DFT results

compound; symmetry; case; functional; remark; result
TiAg2Al (110) surface; #123; 6.3 Å slab; r2SCAN+rVV10; -; "spin polarisation in the vicinity of the Fermi level 23.01 %; maximum local spin moment 1.427 μ_B"
Ba2SnGe; #11; -; DFT-r2SCAN; -; "lattice constant a 6.727 Å; cell length b 4.509 Å; lattice parameter c 10.00 Å"
TiTe4 (110) surface; #124; 9.1 Å slab; WC; -; vacuum work function 4.50 eV
Sr2NiH5; #107; -; MACE-MPA-0 (machine-learned potential); without LO-TO splitting; highest Γ-point phonon frequency 1451 1/cm